First-principles data

* InBiTe2 (No. 160), Mn_{Bi}: r2SCAN+rVV10 with HSE06 band edges (remark: further charges may be stable; The perfect crystal gains by a distortion that a defect or a carrier set off in another calculation, so it is probably unstable at 0 K, and these numbers are for the undistorted form; Its formation energy is below zero at every Fermi level, so either the crystal takes up this defect in bulk, or a competing phase that would limit it isn't listed) N_unpaired (q = -1) 5
* Cu2InO4 (I41/a): r2SCAN meta-GGA ΔHf -1.1 eV/atom
* zinc-blende InP (F-43m), Sn on In's site next to a vacancy of In: r2SCAN meta-GGA (remark: Sn_In–v_In(0) can rearrange into a lower defect; Sn_In–v_In can rearrange into a lower defect) (0/-) defect level above the top of the valence band 0.25 eV
* AgBiFe2O6(O2) (P1), (111) surface, ending in O over half a plane of O and FeO, from the bulk band edges: r2SCAN meta-GGA ionization energy 5.8 eV
* ErKO2 (No. 166), N_{O}: HSE06 hybrid DFT (remark: 4f levels left out) (2+/+) defect level above the top of the valence band 1.02 eV, (2+/+) defect level below the bottom of the conduction band 4.62 eV, (+/0) defect level above the top of the valence band 1.34 eV, (+/0) defect level below the bottom of the conduction band 4.30 eV, (0/-) defect level above the top of the valence band 2.49 eV, (0/-) defect level below the bottom of the conduction band 3.15 eV
* LiMn2O4 (lithium manganese(III,IV) oxide) (No. 12), (001) surface, top layer a half-occupied layer of Mn, then Li, from the bulk band edges: r2SCAN+U E_vac − E_CBM 3.0 eV
* NdB3O6 (C2/c), interstitial O: r2SCAN with HSE06 band edges (remark: further charges may be stable; 4f levels left out) (0/-) defect level above the top of the valence band 1.99 eV, (0/-) defect level below the bottom of the conduction band 5.40 eV, (-/2-) defect level above the top of the valence band 2.20 eV, (-/2-) defect level below the bottom of the conduction band 5.18 eV
* Al2S3 (dialuminum trisulfide) (No. 141), (112) surface, top layer a half-occupied layer of AlS2, then AlS2 and S: r2SCAN meta-GGA out-of-plane displacement of outer aluminum atoms (positive away from the slab centre) -0.45 Å
* Al4SiO8 (No. 12), Si_{Al}, site 4i at 0.46 0 0.28, in the growth that favours it most: r2SCAN with HSE06 band edges defect formation energy E^f for a mid-gap Fermi level -0.09 eV
* α'-distrontium silicate(100) surface, top layer Sr, then O, 2 O, Si and Sr2O2: r2SCAN meta-GGA position of filled surface states above the valence band edge 0.73 eV, onset of empty surface states below the bulk CB edge 1.11 eV, direction-averaged surface stress (tensile positive) 0.3 N/m
* WSc2Ba3O9(10-11) surface (No. 164), top layer ScO2, then BaO, from the bulk band edges: r2SCAN meta-GGA ionization energy 4.4 eV
* orthorhombic LaGaO3 (Pnma), (100) surface, ending in O over LaGaO: r2SCAN meta-GGA position of filled surface states above the valence band edge 0.28 eV, onset of empty surface states below the bulk CB edge 0.81 eV, direction-averaged surface stress (tensile positive) 1.5 N/m
* monoclinic hafnium(IV) oxide (No. 14), F_{O}–Nb_{Hf}: HSE06 hybrid DFT (remark: some electrons of F_O–Nb_Hf(-3) may be the host's own) total magnetic moment in charge state -3 1 Bohr magnetons
* KPO2NH (R-3), (10-11) surface, ending in O over KO, from the bulk band edges: HSE06 hybrid DFT E_vac − E_CBM 0.5 eV
* Sn7Cu2Ca6(100) surface (No. 12), top layer Ca, then Sn: r2SCAN meta-GGA direction-averaged surface stress (tensile positive) 0.3 N/m
* Sc2GeO5(001) surface (No. 15), top layer GeO, then Sc: r2SCAN meta-GGA position of filled surface states above the valence band edge 0.22 eV, onset of empty surface states below the bulk CB edge 0.21 eV, direction-averaged surface stress (tensile positive) 1.7 N/m
* Zn12Ag3Ti (No. 123), V_{Ti}^{0}, Ti-rich: r2SCAN meta-GGA energy of formation with atoms fixed at their unrelaxed positions 1.56 eV, ΔM_net 0.0 Bohr magnetons
* Eu2CuS2O14Te2(010) surface (No. 2), top layer O, then O and EuSO2Te: r2SCAN meta-GGA surface formation energy 0.3 J/m²
* CuPdF5 (C2/c): r2SCAN+rVV10 mean atomic volume 12 Å³/atom
* ZnAl2S4 (Fd-3m), Al on Zn's site: r2SCAN with HSE06 band edges (+/0) defect level above the top of the valence band 3.37 eV, (+/0) defect level below the bottom of the conduction band 0.06 eV
* pectolite (NaCa2Si3O9H), V_{O}, site 2i at 0.04 0.99 0.19, in the growth that favours it most: r2SCAN with HSE06 band edges (remark: further charges may be stable) defect formation energy at the valence band maximum (q = +2) -3.26 eV, defect formation energy at the valence band maximum (q = 0) 1.95 eV
* SnZrS4 (No. 31): r2SCAN+rVV10 calculated energy band gap 0.4 eV
* Ru3ScC(111) surface (No. 221), top layer a half-occupied layer of C, then ScRu3: r2SCAN meta-GGA surface formation energy 2.6 J/m²
* AgIn0.75As0.25Se2 (No. 166), random mixed crystal: r2SCAN meta-GGA average In–Se bond length 2.79 Å, average As–Se bond length 2.76 Å
* wurtzstannite CZGeS, self-localized hole: r2SCAN meta-GGA (remark: no self-trapped carrier was found) E_trap 0.00 eV
* ZnO (zinc monoxide), F hopping between interstitial positions, charge state -1: r2SCAN meta-GGA (remark: this method missed its lab check) diffusion barrier in the (0 0 1) plane 0.72 eV
* Al2Ti5N3 (R-3m), (0001) surface, ending in Ti over N and Ti and, on the other side, ending in Al over Ti, N and Ti: r2SCAN meta-GGA surface energy averaged over both terminations 2.37 J/m², average of the principal surface stresses (mean of both faces, tension positive) 1.8 N/m
* NiAs-type titanium(II) selenide(10-10) surface, top layer Se, then 2 Ti: r2SCAN meta-GGA sphere-integrated magnetic moment of the topmost titanium atoms 1.02 Bohr magnetons
* MgSrGe (No. 62), V_{Ge}^{0}, Ge-rich: r2SCAN meta-GGA energy of formation with atoms fixed at their unrelaxed positions 3.21 eV, ΔM_net 1.9 Bohr magnetons
* MnSO4 (manganous sulfate) (No. 63), (001) surface, top layer a half-occupied layer of Mn, then O: r2SCAN+U sphere-integrated magnetic moment of the topmost manganese atoms 4.08 Bohr magnetons
* orthorhombic yttrium monoaluminate, V_{O}, site 4c at 0.48 0.25 0.58, in the growth that favours it most: r2SCAN with HSE06 band edges (remark: further charges may be stable) defect formation energy at the valence band maximum (q = +2) -6.19 eV, defect formation energy at the valence band maximum (q = +1) -2.70 eV, defect formation energy at the valence band maximum (q = 0) 1.51 eV, defect formation energy at the valence band maximum (q = -1) 8.07 eV, defect formation energy at the valence band maximum (q = -2) 14.90 eV
* Al2Si2O7 (No. 12), H_{i}: r2SCAN with HSE06 band edges (remark: The perfect crystal gains by a distortion that a defect or a carrier set off in another calculation, so it is probably unstable at 0 K, and these numbers are for the undistorted form) (+/-) defect level above the top of the valence band 4.92 eV, (+/-) defect level below the bottom of the conduction band 2.38 eV